Calculated properties

r2SCAN ΔSCF gives an O atom (of a hydroxyl; neighbours Ga at 1.91 Å (which has 3 O), Zn at 1.98 Å (4 O); H at 0.966 Å; 0.97 Å from the defect) at interstitial H (charge -1; as a hydroxyl; nearest metals Zn at 2.3 Å, Ga at 2.5 Å, Ga at 3.1 Å, Zn at 3.4 Å and Ga at 3.4 Å) in amorphous Ga-Zn oxide (Ga:Zn = 2:1) (remark: a learned potential made the glass; metals trap two of the electrons; without the cell's charged background, about 0.2 eV higher per unit of positive charge) an O 1s core-level binding energy shift relative to the O average in the defect-free film of 0.33 eV. TASK predicts that Ga on Si's site near the interface of Si3N4 on the polar faces of Al0.25Ga0.75N (1.9 Å into the amorphous Si3N4 from interface 1, the metal face, (0001), of Al0.25Ga0.75N against Si3N4, at a site bonded to 4 N) (remark: one site in one model; a metastable level in HSE06; the glass itself may hold the carrier; the defect moves or rebonds away from this site; the same calculation in HSE06 missed its lab check) has a defect transition level (0/-1) above EV of Al₀.₂₅Ga₀.₇₅N of 0.74 eV. r²SCAN predicts that the complex formed by a B dopant on a Ga site and a Ca dopant on a Ga site in α-GaN (charge -1, Cs symmetry, local vibrational mode: the highest of 8 found about its light atoms, mainly a stretch of N-B) (remark: the structure may be metastable in r2SCAN) has a ν_harm of 1083 cm⁻¹, a harmonic LVM frequency for ¹⁰B instead of ¹¹B at the defect B site of 1116 cm⁻¹ and a ν̃_harm (¹⁴N → ¹⁵N at an N 1.46 Å from the defect B) of 1071 cm⁻¹. r2SCAN+rVV10 gives a surface F atom (bonded to Hf; accepting an H bond from O; 1.5 Å below the adsorbate-free surface's top heavy atom) beside intact adsorbed acetic acid on amorphous HfO₂ with 6.7 F atoms/nm² (coverage 0.84 per nm²) (remark: one small patch, and a learned potential made the glass; the surface is metastable, as it has a lower form; at best metastable, as a reacted form is lower; a bond of the surface opens) a bond distance R(F–Hf) of 1.99 Å and a H···A distance as acceptor A in O–H···A of 1.56 Å. PBEsol on HSE06 geometries gives the complex formed by a substitutional Au dopant and a substitutional Ga dopant in Si-I (charge +1, spin 1/2, about Cs symmetry, nucleus: Ga with 3 Si at 2.39 to 2.40 Å and 1 Au at 2.64 Å, part of the defect, 4.08 Å from the atom with the most spin) (remark: the isotropic part lacks core polarization) a ⁶⁹Ga isotropic hyperfine coupling of -16.3 MHz and an axial hyperfine coupling constant b of ⁶⁹Ga (with A∥ = a + 2b) of 6.13 MHz. HSE predicts that a Re dopant on an Al site in Al₃GaP₄ (P-43m) (an ordered alloy) has a zero-phonon line for electron capture in charge state +1 of 1.44 eV, a relaxation energy E_rel (electron capture, initial charge +1) of 0.11 eV, an emission maximum assuming radiative electron capture by a center of charge +1 of 1.33 eV and an emission linewidth at 300 K for electron capture by the +1 charge state of 0.18 eV. r2SCAN+rVV10 predicts that a surface N atom (bonded to 2 Si, and to Si of the adsorbate; 0.2 Å below the adsorbate-free surface's top heavy atom) beside reacted SiH3(NiPr2) (split into C6H14NSi (on N and Si), H (on Si) and 2 × H (on N)) on adsorbate-free β-Si₃N₄(0001) (coverage 0.67 per nm²) (remark: the surface is metastable, as it has a lower form; other products may be lower) has a min. N-Si bond distance of 1.74 Å, a maximum bond distance r_max(N–Si) of 1.75 Å and a distance from surface N to the bonded Si atom of the adsorbate of 1.78 Å. rev-vdW-DF2 predicts that the reaction Si3H8* → SiH3SiHSiH3* + H* on Si-terminated NiSi2(111) precovered with 1.7 PF3 per nm² (1.15 nm² cell) (remark: this method missed its lab check on clean surfaces' barriers; an adsorbed state may be short-lived) has a reverse reaction barrier with respect to separately adsorbed products of 1.48 eV. PBEsol on HSE06 geometries gives a Mn dopant on a Si site in sinoite (N₂OSi₂) (charge -1, spin 2, about C1 symmetry, nucleus: Si with 1 O at 1.64 Å and 3 N at 1.68 to 1.74 Å, 3.0 Å from the atom with the most spin) (remark: the isotropic part lacks core polarization) a ²⁹Si Fermi contact term of -5.10 MHz and an anisotropic part b of the silicon-29 hyperfine interaction (where A∥ = a + 2b) of -0.57 MHz. r²SCAN predicts that an ordered alloy formed by replacing 1 out of every 16 Ru atoms with Cd in Ru (P6₃/mmc) (neutral Ru15Cd cell of symmetry P-6m2, in tension along [0001], other stresses relaxed) (remark: run without spin, though a magnetic state lies lower at the highest stress) has a transverse strain along [2-1-10] at 1% tensile strain of -0.2 %, a transverse strain along [2-1-10] at 2.5% tensile strain of -0.6 %, a transverse strain along [2-1-10] at 5% tensile strain of -1.1 %, a transverse strain along [2-1-10] at 7.5% tensile strain of -1.5 %, a transverse strain along [2-1-10] at 10% tensile strain of -2.0 % and a transverse strain along [2-1-10] at 12.5% tensile strain of -2.4 %. ωB97X-D3(BJ) gives the prereaction complex for gas-phase formation of Al(CH₃CH₂O)(CH₃)₂ and CH₄ from Al(CH₃)₃ and CH₃CH₂OH by protonolysis (singlet) a H–C separation for the bond created by the reaction of 2.90 Å and a bond order (Mayer) of the H–C bond formed on going from reactants to products of 0.00. ωB97M-V/SMD//B3LYP-D4 predicts that Si-O bond breaking by acid hydrolysis (H₃O⁺, aqueous) in the SiF₃-OSi(OH)₃ cluster model of SiO₂ (4 further explicit waters, etchant at 1 mol/L, associative path) (remark: this method missed its lab check; in ωB97M-V/SMD it lies below a neighboring minimum, so is no barrier from that side; probably too high, as the hydronium must stay beside the bond) has a free energy of the hydrogen-transfer transition state TS2 with respect to the isolated reactants at 25 °C of 35.8 kJ/mol. HSE predicts that the complex formed by an Y dopant on a La site and an O-site vacancy in hexagonal La₂O₃ (charge -1, spin 1/2, on the O site with 6 La at a mean 2.73 Å, about C1 symmetry, nucleus: La with 7 O at 2.35 to 2.83 Å, 3.84 Å from the atom with the most spin) (remark: this charge is never the stable one; the defect's images may have set the spin's place; the isotropic part lacks core polarization) has an eigenvalue of the ¹³⁹La hyperfine interaction tensor with the smallest absolute value of -2.94 MHz, a ¹³⁹La A-tensor principal component (intermediate in magnitude) of -13.2 MHz and a principal ¹³⁹La hyperfine coupling of largest magnitude of -15.3 MHz. PBEsol ΔSCF on r2SCAN+rVV10 geometries gives a surface Ti atom (bonded to 8 Si, and to O and C of the adsorbate; 0.1 Å above the adsorbate-free surface's top heavy atom) beside reacted Co(CO)3(NO) (split into C3CoO3 (on Si and Ti), N (on Si and Ti) and O (on Si and Ti)) on bare C54-TiSi2(001) (coverage 0.64 per nm²) (remark: its lab check passed, but had no case like this; the thin slab distorts; the surface is metastable, as it has a lower form; its calibration, in a metal, may not carry over; other products may be lower) a Ti 2p3/2 core-level binding energy relative to EF (calibrated against one experimental peak) of 454.00 eV. r²SCAN gives an N atom (bonded to 5 Ti at 2.01 to 2.17 Å and 1 La at 2.37 Å; bonded to the added La; 1.2 Å into the electrode from the electrode's outer plane that the polarization points towards) at La on Ti's site (0.3 Å outside the electrode's outer plane that the polarization points towards) in a stack of orthorhombic Hf₀.₅Zr₀.₅O₂ capacitor with TiN(111) electrodes and an excess of 5.6 oxygen atoms per nm² (remark: one small model of the interface; the oxide has a head-to-head domain wall) a ground-state Bader charge of N of -1.81 e. PBE0-D3(BJ)/SMD//B3LYP-D4 predicts that the aqueous cleavage of the Si-Ge bond of Si(OH)-Ge at a corner of a ten-atom cage cut from silicon and capped with H, as on a (111) face, with Si elsewhere (a cluster model of SiGe) by HF2⁻ (3 further explicit waters, etchant at 1 mol/L, associative path) (remark: this method missed its lab check; the change with temperature is unreliable; rough, as its top isn't a saddle; ωB97M-V's barriers for Ge and SiGe are far above those from measured etch rates) has a log10 k (Eyring, per bond, k in s⁻¹, 80 °C, 1 M etchant) of 1.7. optB88-vdW on rev-vdW-DF2 geometries predicts that an ordered monolayer of the phosphonic acid C10H6F17O3P (R-PO(OH)2 → RPO3H* + ½ H2, R = 1H,1H,2H,2H-perfluorodecyl) on unpassivated θ-TaN(0001), Ta-terminated (3.36 molecules per nm², 1 per cell) (remark: not checked against measurements; the uncoated surface has a lower, rebuilt form; a packing that reacted further is lower, so the layer may not last) has an energy change per molecule on reaction of the gas with the uncoated surface (negative if energy is released) of -4.05 eV. LDA predicts that rutile-type TiO₂ with 1 Lu and 1 Ta substituted on the Ti sublattice per 16-formula-unit cell (lowest arrangement found, stress-free, space group Cm, the ideal rutile cell's axes a ≤ b, single domain at 0 K and fixed strain) (remark: the same calculation in r2SCAN+rVV10 missed its lab check; the rutile cell can't hold a distortion that may lower it; functionals disagree on how polar it is; the cell is polar, so this may be a frozen ferroelectric's response; undoped rutile TiO2 comes out much too soft) has an average static dielectric constant of 570, an εa(0) of 271, a static permittivity in the b direction of 271 and a static relative permittivity along the c axis of 1180. optB88-vdW//rev-vdW-DF2 gives MoH2(EtCp)2 adsorbed on Mo(110) precovered with 9.1 H per nm² (1.75 nm² cell) (remark: the same calculation in rev-vdW-DF2 missed its lab check on clean surfaces; an adsorbate's ring lies on the surface, and has nearly left its metal; it may split as it lands) an adsorption energy penalty vs. the clean surface (positive = weaker binding) of 0.36 eV. r2SCAN on r2SCAN+rVV10 geometries predicts that an O atom (bonded to H and O, and to Al of the surface) of intact adsorbed H2O2 on amorphous Al2O3 with 7.2 F per nm² (coverage 0.90 per nm²) (remark: one small patch, and a learned potential made the glass; the surface is metastable, as it has a lower form; a bond of the surface opens; less sure, as electrons probably drifted into a level that the hole pulls down) has a Bader charge on O in the core-hole state, including the charge of the hole of -0.60 e and a core-hole-induced increase in the adsorbate's Bader electron count (overestimates CT) of 0.14. HSE06 on r2SCAN+rVV10 geometries predicts that wz-ZnS with a cation-site Mg concentration of 25% (stress-free, one quasi-random Zn36Mg12S48 cell) (remark: this method missed its lab check) has a calculated band gap (counting any defect levels) of 3.72 eV. ωB97M-V//r2SCAN+rVV10 gives the ligand transfer F* + SiCl2(CH3)2 → Cl* + SiFCl(CH3)2, which hands Cl to the added Zn atom (originally bonded to 5 F) on ZnF₂(110) carrying one additional ZnF₂ formula unit (1.65 nm² cell) (remark: r2SCAN+rVV10 missed its lab check on barriers; the product has a lower form) an overall energy barrier, desorption included (largest energy rise from any state to any later state) of 1.26 eV. r²SCAN gives Sn on Cd's site in zinc-blende CdTe (F-43m) (in its lowest form at each charge) (remark: not checked against measurements) a (+/2+) CTL above the VBM of 0.37 eV, a pressure coefficient of the (+2/+1) charge transition level with respect to the valence band edge of -4 meV/GPa and a d(EC − ET)/dp, +2/+1 level of 83 meV/GPa. In the lab, CdTe (F-43m) shows a defect level above the valence band of 0.8 eV (for Sn, deep donor, Sn2+/3+ level). binary-encounter-Bethe (BEB) theory on Hartree-Fock orbitals with an ωB97M-V threshold gives gaseous SbH2Cl (name: chlorodihydridoantimony) (remark: this method missed its lab check) a peak electron-impact total ionization cross section (TICS) of 8.53 Å². r2SCAN with a full core hole predicts that an O atom (neighbours Zn at 2.04 Å (which has 5 O), Zn at 2.04 Å (5 O), In at 2.11 Å (5 O), In at 2.13 Å (6 O)) in amorphous In-Ga-Zn-O (In:Ga:Zn = 2:1:2) (defect-free, quenched sample 5, 1 eV broadening, energy scale calibrated to ZnO's measured peak) (remark: such values missed their lab check; a learned potential made the glass) has a X-ray absorption onset E_onset at the O K edge (0.25 Mb criterion) of 531.81 eV, an intensity-weighted mean energy of the O K-edge absorption (528–548 eV) of 538.41 eV, an O K-edge XAS peak position (1st of 4 peaks) of 533.3 eV, a photon energy of O K-edge absorption peak 2 of 4 of 535.7 eV, a photon energy at the 3rd of 4 O K-edge absorption maxima of 540.3 eV and an oxygen K-edge absorption peak energy (4th of 4 peaks) of 543.3 eV. B3LYP-D4/C-PCM predicts that the second transition state in the aqueous cleavage of the In-N bond of In(OH)2(H2O)-NH2 (a cluster model of InN) by H3PO4 (3 further explicit waters, etchant at 1 mol/L, a path on which the metal first binds the new group; at this point: In-O forms) has an In–N distance to the leaving group of 2.203 Å, an imaginary frequency magnitude of 67 cm⁻¹, an indium–oxygen separation along the forming bond of 2.812 Å and a bond angle between the attacking and departing groups of 77 °. rev-vdW-DF2 predicts that the Fe adatom on single-layer 1T-SnS₂ (remark: the same calculation in r2SCAN+rVV10 missed its lab check on barriers) has a minimum activation energy for surface diffusion by hopping of 0.964 eV. GGA-PBEsol gives a cluster of 3 In atoms on the bare RuO₂(110) surface (lowest heaped or upright form) (remark: the slab's magnetism may be an artefact) a shortest In-In bond length in the cluster of 2.99 Å, a shortest bond length to surface O of 2.22 Å, a net Bader charge of the cluster of 1.88 e, a net Hirshfeld spin moment of the cluster of 0.0 μB and an E_adh (vs. isolated cluster at its as-adsorbed geometry, positive if bound) of 4.96 eV. rev-vdW-DF2 predicts that an ordered monolayer of the phosphonic acid C18H39O3P (R-PO(OH)2 → RPO3H* + H*, R = octadecyl, H* on a surface anion) on clean rutile TiO₂(110) slab (5.23 molecules per nm², 2 per cell) (remark: not checked against measurements; sensitive to the slab's thickness; not every molecule is bonded to the surface; protons moved, so the layer isn't quite the equation's product) has an energy change per molecule on reaction of the gas with the uncoated surface (negative if energy is released) of -3.27 eV and a reaction energy per unit area relative to the uncoated surface and gas-phase molecules (negative = favorable) of -17.1 eV/nm². RPBE//rev-vdW-DF2 gives the reaction N2H4* → 2 NH2* on Rh(111) precovered with 1.9 (MeCp) per nm² (1.57 nm² cell) (remark: not checked against measurements) a reaction energy with each species adsorbed separately of -1.31 eV. TASK on r2SCAN geometries gives Cl:CdSe in the wurtzite (P6₃mc) phase at [Cl] = 1.1×10²¹ cm⁻³ (6.25% of the Se sites) (periodic array of neutral dopants, at the undoped r2SCAN+rVV10 lattice, no spin-orbit coupling) (remark: the same calculation in HSE06 missed its lab check) a free-carrier optical mass for light polarised along c (rigid-band host, equal electron concentration) of 0.441 m_0 and a m_opt,⊥c (undoped host, RBA, matched electron concentration) of 0.492 m_0. r2SCAN molecular dynamics predicts that one impact of a neutral 25 eV Ar atom on α-quartz SiO₂(0001) with 9.7 geminal silanols per nm² and an OH-for-Cl exchange density of 9.7 nm⁻² (incident along the normal, aimed at a point 0.1 Å from the highest Si atom, on a line that passes 1.31 Å from Cl 1.5 Å above the top and 0.10 Å from Si at the top, slab at 0 K, depths below the host's highest atom, negative above it) (remark: one trajectory, not a mean) has a ΔE_pot(t = 36.6 fs) of 8.48 eV, a ΔE_pot(t = 50.6 fs) of 10.69 eV, a ΔE_pot(t = 65.7 fs) of 12.70 eV, a ΔE_pot(t = 83.2 fs) of 12.92 eV, a ΔE_pot(t = 101.2 fs) of 15.60 eV and a ΔE_pot(t = 143.2 fs) of 13.31 eV.